compound; system; theory; remark; core-level Cl 2p3/2 binding-energy shift (relative to Cl bonded to Cl in gaseous Cl2) [eV]
hydroxylated monoclinic HfO2(001), with 7.6 bridging OH per nm²; "Cl atom (bonded to Cl, and to Hf of the surface; accepting an H bond from O) of intact adsorbed Cl2, coverage 0.95 per nm²"; PBEsol ΔSCF on r2SCAN+rVV10 geometries; "not checked against measurements; less sure, as electrons probably drifted into a level that the hole pulls down"; -2.14